First-principles data

Calculations on Sb on Ti's site in alpha-Ti [P63/mmc] with GGA-PBEsol (remark: this method missed its lab check) yield a lowest principal elastic dipole moment (positive sign: defect expands the lattice) of 1.5 eV, an intermediate eigenvalue of the elastic dipole tensor (positive for lattice expansion) of 1.5 eV and a highest principal component of the elastic dipole tensor, P_max (positive for expansion of the host) of 3.6 eV. Calculations on one Ne atom in a-SiO2 (1 OH per 6 Si, Si36O75H6 supercell) (transition state at a single cell's bottleneck: centre to nearest atom of the empty glass 2.15 Å, ring composition 7 Si and 7 O, shortest guest–glass separation Ne···O 2.52 Å) with r²SCAN+rVV10 (remark: the glass is a bond-switching model) yield a Bader atomic charge Q(Ne) of -0.02 e, a max. atomic displ. (host atoms) of 0.38 Å and a strain energy E_strain of the host glass of 0.12 eV. With vdW-DF2, we obtain for H2 adsorbed on the Ir(111)(2×2)-O surface with O in fcc hollows at 1/4 ML (coverage 0.98 per nm², reacted: split into 2 × H (on Ir), 1 H-H bond opened) a shortest bond from adsorbate H to surface Ir of 1.60 Å. Calculations on a C atom (in C7H10Pt; bonded to 3 H and Pt) of reacted Pt(MeCp)Me3 (split into C7H10Pt (on Co) and 2 × CH3 (on Co)) on bare Co(0001) (coverage 1.19 per nm²) with PBEsol ΔSCF on r²SCAN+rVV10 geometries (remark: not checked against measurements; other products may be lower) yield a ΔBE(C 1s) vs. C bonded to 3 H and Pt in MeCpPtMe3(g), after adding the work function Φ of the adsorbate-free surface of -0.98 eV. Calculations on the Ir adatom on a MnP-type IrSi(010) surface terminated by both Ir and Si atoms (bulk-truncated surface) with GGA-PBEsol (remark: not checked against measurements; the perfect crystal would probably distort at 0 K; this ideal face wouldn't be stable in equilibrium; the crystal distorts easily, so it may depend on the cell; may not be converged with the cell's size) yield an effective formation energy for the stoichiometric composition of the bulk at 300 °C, relative to that bulk of 0.08 eV. Calculations on tricarbonyl(trimethylenemethane)ruthenium adsorbed on a full inhibitor layer of trimethoxy(propyl)silane (bound by Si(nPr)(OMe)3 → SiC5H13O2* + CH2O* + ½ H2; 2.0 per nm²), less one molecule per cell, on pristine Mo(110) (10 Pa gas pressure, 1.54 nm² cell) with transition-state theory on rev-vdW-DF2//r²SCAN+rVV10 (remark: not checked against measurements; the adsorbed molecule has taken so much charge that it has all but reacted; with estimated vibrations) yield a log10 of the equilibrium site occupancy (fraction of sites) by the intact molecule at 250 °C, neglecting reactions of 0.0. With r²SCAN, we obtain for titanium nitride [Fm-3m, #225] (under (110)[001] shear, all other stress components relaxed) (remark: past the first instability in r2SCAN) a minimum eigenvalue of the acoustic tensor at 31.5% shear strain of 10.2 GPa and a minimum eigenvalue of the acoustic tensor at 35% shear strain of -14.9 GPa. Calculations on a Mg–H defect pair (Mg_Hf–H_i) in baddeleyite-type hafnium oxide (lowest-energy configuration for each charge state) with r²SCAN (remark: not checked against measurements) yield a lowest eigenvalue of the elastic dipole tensor in charge state -1, with the Fermi level at the VBM (positive for lattice expansion) of -3.1 eV, an elastic dipole tensor, middle principal component, q = -1, EF at VBM, positive if the defect expands the lattice of -0.1 eV and a highest elastic dipole principal value for the defect with charge -1, Fermi level at the top of the valence band (expansion positive) of 5.8 eV. Calculations on Ti_i in amorphous Ta2N (seeded in the largest open-volume sites and relaxed, site-averaged) with RPBE on r²SCAN geometries (remark: not checked against measurements; a learned potential made the glass; the glass settled further at some sites) yield a solution energy relative to bulk Ti of -0.67 eV. With r²SCAN+rVV10//rev-vdW-DF2, we obtain for the surface reaction CoHCl(ads) + H(ads) → CoCl(ads) + H2(ads) on Al/Co-terminated CoAl(110) (remark: this method puts whole depositions too far uphill; the energy of spin polarization is rev-vdW-DF2's; the program warned about an electronic state; the slab's lower magnetic state isn't used) a ΔrE for separately adsorbed species of 1.30 eV. Calculations on N at the Σ13 (320)[001] symmetric tilt grain boundary in fcc Cu (one solute atom per 0.69 nm²) with r²SCAN (remark: not checked against measurements) yield a ΔE_seg,FS of an interstitial solute from bulk Cu, no solute repositioning after cleavage (negative if bound) of -1.05 eV. Calculations on the gas-phase dissociation HfCl(NMe2)⁺ → Hf(NMe2) + Cl⁺ with ωB97M-V//ωB97X-D3(BJ) (remark: not checked against measurements) yield a dissociation energy at 0 K of 11.58 eV. With CCSD(T)//PBE0-D3(BJ), we obtain for the gas-phase reaction Al(iPr-amd)Cl2 → Al(CH3CH(CH3)NC(CH3)NCHCH3)Cl2 + CH3 (iPr-amd: N,N'-diisopropylacetamidinate) (remark: not checked against measurements) a reaction enthalpy at 298 K of 331.5 kJ mol⁻¹. With DLPNO-CCSD(T)/CBS//B3LYP-D4 plus ωB97M-V/SMD solvation, we obtain for the aqueous cleavage of the Si-N bond of Si(NH2)3-NH2 (a cluster model of silicon nitride) by HF (3 further explicit waters, etchant at 1 mol/L, associative path) (remark: this method missed its lab check) a ΔGRC relative to isolated reactants (T = 25 °C) of 3.2 kJ mol⁻¹, a relative Gibbs energy of TS1 (Si-F formation, 25 °C, separated reactants taken as zero) of 11.4 kJ mol⁻¹, a G(adduct intermediate) − G(separated reactants) at 25 °C of -50.2 kJ mol⁻¹, a relative free energy of TS2 at 25 °C (Si-N cleavage, separated reactants taken as zero) of -32.8 kJ mol⁻¹ and a relative Gibbs energy of the post-reaction complex (25 °C, separated reactants as zero) of -97.7 kJ mol⁻¹. Calculations on gaseous Al(CH3CH(CH2)CH3)2(CH3) (partial pressure 10 Pa in 100 Pa of N2) with unimolecular rate theory on ωB97M-V//PBE0-D3(BJ) (remark: this method missed its lab check on main-group rates) yield a log₁₀ of the overall single-step unimolecular decomposition rate (s⁻¹) at 100 °C of -2.7, a log₁₀ of the overall single-step unimolecular decomposition rate (s⁻¹) at 200 °C of 0.6, a log₁₀ of the overall single-step unimolecular decomposition rate (s⁻¹) at 300 °C of 2.8, a log₁₀ of the overall single-step unimolecular decomposition rate (s⁻¹) at 400 °C of 4.3 and a temperature needed for one-step unimolecular decomposition at a total rate of 0.01 s⁻¹ of 120 °C. With optB88-vdW//rev-vdW-DF2, we obtain for Rh(CH3CH(CH2)CH3)(PF3)2/RhAl(110) (Al/Rh-terminated) (remark: the same calculation in rev-vdW-DF2 missed its lab check) an energy of formation from Rh(s), CH4(g), HF(g), PH3(g) and H2(g) of -3.02 eV. Calculations on KNbO3 (perovskite) ((001) film at +2% biaxial strain, space group Amm2) with DD-PBE0 on r²SCAN+rVV10 geometries (remark: not checked against measurements) yield a computed bandgap energy of 3.82 eV. With PBEsol on r²SCAN geometries, we obtain for Tl substituting for In at the I2 intrinsic stacking fault on (0001) in indium nitride [P6_3mc, #186] (in the q = 0 charge state) (remark: not checked against measurements) an E_seg at the site nearest the fault plane, negative for binding of -0.036 eV. Calculations on an O atom (bonded to 1 In and 2 Ga at 1.86 to 2.14 Å) in amorphous In-Ga oxide (In:Ga = 3:1) (defect-free, quenched sample 1) with LAK on r²SCAN geometries (remark: such values missed their lab check; a learned potential made the glass) yield a ¹⁷O quadrupolar coupling constant C_Q of 4.21 MHz. Calculations on a B-on-N antisite defect (B_N) in c-boron nitride (in the q = -2 charge state) with r²SCAN (remark: such values missed their lab check, which had only other elements) yield a B 1s XPS binding energy shift from the pristine host (initial-state approximation, one atom 0.0 Å away from the defect center) of -9.58 eV and an initial-state B 1s core-level binding-energy shift relative to the perfect crystal, averaged over 4 atoms 1.6 Å from the defect center of -3.70 eV. With ωB97X-D3(BJ), we obtain for gaseous SnH2(py) (name: dihydrido(pyridine)tin) a r(Sn-H) (center to ligand) of 1.772 Å, a Sn-N internuclear distance of 2.341 Å, an angle subtended at Sn by two H atoms of 92 ° and a H-Sn-N bond angle of 86 °. Calculations on the elementary step MoF6(ads) + Si(ads) → MoF5(ads) + SiF(ads) on the Si-terminated (110) surface of Mo3Si with RPBE//rev-vdW-DF2 yield an Ea relative to separately adsorbed reactants of 1.11 eV. Calculations on gaseous Zn(SiCl3) (name: (trichlorosilyl)zinc) with ωB97M-V//ωB97X-D3(BJ) (remark: not checked against measurements) yield an AEA of 2.45 eV. Calculations on a Ti interstitial (Ti_i) in GeSi3 [P-4m2, #115] (ordered alloy) with r²SCAN with HSE06 band edges (remark: a lower state may be missing; a charge may not be stable; this method missed its lab check) yield a maximum stable charge state of 2 e.